First-principles data

BEEF-vdW predicts that trigonal SrPtSO6 (P312) has a formation energy per atom of -1.31 eV atom⁻¹. SCAN predicts that hexagonal La2S2HF (P-6m2) has a formation energy per atom of -2.67 eV atom⁻¹. MACE-MPA-0 (machine-learned potential) gives CaTiPt2Al (I-4m2) a formation energy per atom of -0.96 eV atom⁻¹. PET-OMAD-S (machine-learned potential) predicts that In5As4Sb (Imm2) has a formation energy per atom of -0.16 eV atom⁻¹. r²SCAN gives cubic HfCo2In (Fm-3m) a formation energy per atom of -0.27 eV atom⁻¹. HSE gives trigonal Ru2Ni (P-3m1) (remark: doubtful: it includes the strain energy of another functional's geometry) a formation energy per atom of 0.27 eV atom⁻¹. optB88-vdW predicts that orthorhombic Ca2CuNiIn4 (Amm2) (remark: doubtful: it includes the strain energy of another functional's geometry) has a formation energy per atom of -0.38 eV atom⁻¹. HSE gives tetragonal WNi4 (I4/m) a formation energy per atom of 0.06 eV atom⁻¹.